Calculated properties

Calculations on the (0001) surface of Ta2Co3Au2 [R-3m] (6.6 Å film) with DFT-LDA (remark: doubtful: it includes the strain energy of another functional's geometry) yield a γ_surf of 1.66 J/m2. Calculations on triclinic Bi3Sn2Cs6Sb3 [P1] with r2SCAN meta-GGA yield an average volume per atom of 46.9 Å³ per atom.